Computed values

Within PBEsol, the vanadium aluminium carbide MAX phase (11-20) surface (space group P6_3/mmc) (7.2 Å thick) is found to have an E_vac − EF of 3.85 eV.
Within LDA, the Na3As-type trisodium antimonide (10-10) surface (13.9 Å thick) is found to have an E_vac − EF of 3.40 eV.